Simulation summary

Formula, Symmetry, Functional, Result
TaVGaC, P-6m2, r2SCAN, average Bader volume per Ta atom 13.5 Å^3; average Bader volume per V atom 9.6 Å^3; average Bader volume per Ga atom 18.3 Å^3; average Bader volume per C atom 10.9 Å^3
MgFe6Ge4, R-3m, r2SCAN, average Bader volume per Mg atom 5.7 Å^3; average Bader volume per Fe atom 11.8 Å^3; average Bader volume per Ge atom 18.1 Å^3
ZrZnAl, Imma, r2SCAN, average Bader volume per Zr atom 17.0 Å^3; average Bader volume per Zn atom 18.6 Å^3; average Bader volume per Al atom 15.4 Å^3
Sr2Au4Zn3Bi, P-4m2, r2SCAN, average Bader volume per Sr atom 19.6 Å^3; average Bader volume per Au atom 28.0 Å^3; average Bader volume per Zn atom 16.1 Å^3; average Bader volume per Bi atom 28.5 Å^3
La2VN2, C2/m, r2SCAN, average Bader volume per La atom 22.1 Å^3; average Bader volume per V atom 15.8 Å^3; average Bader volume per N atom 14.2 Å^3
ZrCu2Zn9, P6/mmm, r2SCAN, average Bader volume per Zr atom 15.9 Å^3; average Bader volume per Cu atom 13.3 Å^3; average Bader volume per Zn atom 14.4 Å^3
Cs5In(P2Se6)2, P4_2/m, r2SCAN+rVV10, average Bader volume per Cs atom 38.3 Å^3; average Bader volume per In atom 16.9 Å^3; average Bader volume per P atom 14.7 Å^3; average Bader volume per Se atom 36.6 Å^3
LaPd2AlSn, P4/nmm, r2SCAN, average Bader volume per La atom 22.6 Å^3; average Bader volume per Pd atom 25.8 Å^3; average Bader volume per Al atom 9.4 Å^3; average Bader volume per Sn atom 22.5 Å^3
Ni2FeSi, P4/mmm, r2SCAN, average Bader volume per Ni atom 10.8 Å^3; average Bader volume per Fe atom 10.0 Å^3; average Bader volume per Si atom 11.6 Å^3
C16H14CuN8, P2_1/c, r2SCAN+rVV10, average Bader volume per Cu atom 11.5 Å^3; average Bader volume per C atom 9.3 Å^3; average Bader volume per N atom 13.5 Å^3; average Bader volume per H atom 5.9 Å^3
K3ZnBr5, I4/mcm, r2SCAN+rVV10, average Bader volume per K atom 21.8 Å^3; average Bader volume per Zn atom 13.3 Å^3; average Bader volume per Br atom 40.1 Å^3
Ta2Pd, Fmmm, r2SCAN, average Bader volume per Ta atom 16.2 Å^3; average Bader volume per Pd atom 17.8 Å^3
In3Se, R-3m, r2SCAN+rVV10, average Bader volume per In atom 25.4 Å^3; average Bader volume per Se atom 28.3 Å^3
CoZn15, P-6m2, r2SCAN, average Bader volume per Co atom 13.4 Å^3; average Bader volume per Zn atom 13.7 Å^3
CaBi2S4, Cmcm, r2SCAN+rVV10, average Bader volume per Ca atom 14.2 Å^3; average Bader volume per Bi atom 21.4 Å^3; average Bader volume per S atom 29.3 Å^3
Cu5Sn, C2, r2SCAN, average Bader volume per Cu atom 12.4 Å^3; average Bader volume per Sn atom 16.8 Å^3
CsPdPu2S4, Cmcm, r2SCAN, average Bader volume per Cs atom 33.5 Å^3; average Bader volume per Pd atom 19.4 Å^3; average Bader volume per Pu atom 20.7 Å^3; average Bader volume per S atom 27.6 Å^3
Ca2AuP, Amm2, r2SCAN, average Bader volume per Ca atom 14.1 Å^3; average Bader volume per Au atom 33.6 Å^3; average Bader volume per P atom 32.4 Å^3
Cu15Ga4Si, P4/mmm, r2SCAN, average Bader volume per Cu atom 11.8 Å^3; average Bader volume per Ga atom 12.8 Å^3; average Bader volume per Si atom 13.3 Å^3
K2Y2ZrSe6, C2/m, r2SCAN+rVV10, average Bader volume per K atom 21.9 Å^3; average Bader volume per Y atom 15.0 Å^3; average Bader volume per Zr atom 13.6 Å^3; average Bader volume per Se atom 38.7 Å^3
C4H6O3S2, P2_1/c, r2SCAN+rVV10, average Bader volume per C atom 8.1 Å^3; average Bader volume per H atom 5.4 Å^3; average Bader volume per O atom 15.4 Å^3; average Bader volume per S atom 26.6 Å^3
Bi6TiO8(PO4)2, C2, r2SCAN, average Bader volume per Bi atom 18.4 Å^3; average Bader volume per Ti atom 7.0 Å^3; average Bader volume per P atom 2.9 Å^3; average Bader volume per O atom 13.9 Å^3
Hf3Co2NiGa3, P-62m, r2SCAN, average Bader volume per Hf atom 13.6 Å^3; average Bader volume per Co atom 16.5 Å^3; average Bader volume per Ni atom 14.5 Å^3; average Bader volume per Ga atom 15.7 Å^3
potassium hexafluoroarsenate, R-3, r2SCAN, average Bader volume per K atom 19.3 Å^3; average Bader volume per As atom 5.0 Å^3; average Bader volume per F atom 14.3 Å^3
ZrNiP, P6_3/mmc, r2SCAN, average Bader volume per Zr atom 13.3 Å^3; average Bader volume per Ni atom 13.3 Å^3; average Bader volume per P atom 17.5 Å^3
Na4CaFe4(PO4)6, C2, r2SCAN+U, average Bader volume per Na atom 8.4 Å^3; average Bader volume per Ca atom 11.6 Å^3; average Bader volume per Fe atom 7.8 Å^3; average Bader volume per P atom 2.8 Å^3; average Bader volume per O atom 14.6 Å^3
Pd3Sb2Se2, C2/m, r2SCAN, average Bader volume per Pd atom 17.7 Å^3; average Bader volume per Sb atom 23.6 Å^3; average Bader volume per Se atom 24.2 Å^3
V2ZnAl, P4/mmm, r2SCAN, average Bader volume per V atom 13.1 Å^3; average Bader volume per Zn atom 16.0 Å^3; average Bader volume per Al atom 14.9 Å^3
Na4CeIn3S8, R-3m, r2SCAN, average Bader volume per Na atom 9.4 Å^3; average Bader volume per Ce atom 19.3 Å^3; average Bader volume per In atom 15.5 Å^3; average Bader volume per S atom 31.0 Å^3
BaCuFeF7, C2, r2SCAN+U, average Bader volume per Ba atom 23.3 Å^3; average Bader volume per Cu atom 8.8 Å^3; average Bader volume per Fe atom 7.2 Å^3; average Bader volume per F atom 13.1 Å^3
yttrium oxybromide, P4/nmm, r2SCAN+rVV10, average Bader volume per Y atom 13.6 Å^3; average Bader volume per O atom 12.4 Å^3; average Bader volume per Br atom 34.4 Å^3
monoclinic digallium triselenide, -, r2SCAN, average Bader volume per Ga atom 14.8 Å^3; average Bader volume per Se atom 32.2 Å^3